DFT results

Crystal; Functional; Remark; Result
I4/m Zr5Te4(110) on a P42/mmc PtS(110) substrate; r²SCAN+rVV10 with HSE06 band edges; this method failed a lab check: a barrier's change between two metals on one substrate; "Φ_Bn 0.68 eV; Φ_Bp 0.88 eV"
film of P-3m1 NiTe2(0001) on Pnma NiGe(101); r²SCAN+rVV10; -; "work of separation 1.59 J/m2; smallest cross-interface atomic separation 2.50 angstrom; Φ(NiTe2) − Φ(NiGe) -0.02 eV"
HfSiO4–crystalline Zr3Lu interface, with 4.5 interfacial O atoms per nm²; r²SCAN; "a learned potential made the glass; this method failed its lab check"; WF_eff 3.650 eV
Fm-3m Al(100) on P213 CoSi(100); r²SCAN+rVV10; -; "work of separation 2.73 J/m2; smallest cross-interface atomic separation 2.28 angstrom; Φ(Al) − Φ(CoSi) -0.35 eV"
film of P3121 Te(10-10) on R-3m Sb2Te3(0001); r²SCAN+rVV10; -; "work of separation 0.25 J/m2; smallest cross-interface atomic separation 3.41 angstrom; interface dipole (ID) 0.04 eV"
Pnma GeS(100) on Pbcm PbO(100); r²SCAN+rVV10; -; "work of separation 0.36 J/m2; smallest cross-interface atomic separation 3.64 angstrom; interface dipole (ID) 0.17 eV"
HfO2–Ru3Fe interface; r²SCAN with HSE06 band edges; "a learned potential made the glass; doubtful"; Φ_Bp 3.485 eV
CuPd(110) on Y2O3(110) (bixbyite structure); r²SCAN+rVV10; this method failed a lab check: a work of adhesion's change between two substrates; "work of separation 1.30 J/m2; work of adhesion W_ad (at most 2γ_metal) 1.30 J/m2; contact angle θ 109 °"
LaGaxLu1−xO3 (x = 0.5)–AgNbO3 heterointerface (substrate: GdScO3(001)); a dielectric-dependent hybrid+SOC; this method failed a lab check: barrier for electrons; conduction band offset ΔE_c (positive if lower in LaGa0.5Lu0.5O3) -3.857 eV
P-3m1 SrZn2As2(0001) on Fm-3m LaP(100); r²SCAN+rVV10 with HSE06 band edges; -; "valence band offset ΔE_v (positive if lower in LaP) 0.25 eV; conduction band offset ΔE_c (positive if lower in LaP) 1.27 eV"
Ta(110) on matlockite-type LaOCl(001); r²SCAN+rVV10; -; equilibrium interfacial distance d_0 2.01 angstrom
film of P4/nmm SnO(001) on I41/a BaWO4(001); r²SCAN+rVV10; -; "work of separation 0.41 J/m2; smallest cross-interface atomic separation 3.18 angstrom; interface dipole (ID) 0.12 eV"
Ru2Si on Si(001), with segregated Ge; r²SCAN; -; interface energy per unit area -0.13 J/m2
I4/mmm SrGa4(103) on P-3m1 HfTe2(0001); r²SCAN+rVV10; -; "work of separation 0.56 J/m2; smallest cross-interface atomic separation 2.78 angstrom; Φ(SrGa4) − Φ(HfTe2) -0.86 eV"
AlAs1−xPx (x = 0.1875)–InxGa1−xP (x = 0.375) heterointerface (substrate: In0.625Ga0.375P(110)); HSE06+SOC; -; "conduction band offset ΔE_c (positive if lower in AlAs0.8125P0.1875) -0.030 eV; valence band offset ΔE_v (positive if lower in In0.375Ga0.625P) -0.198 eV; calculated energy gap of AlAs0.8125P0.1875 1.933 eV; calculated energy gap of In0.375Ga0.625P 1.705 eV"
MoSeS/MoS2 heterobilayer; HSE06 with r²SCAN's spin-orbit shift; -; "calculated energy gap of MoS2 2.074 eV; calculated energy gap of MoSeS 1.938 eV"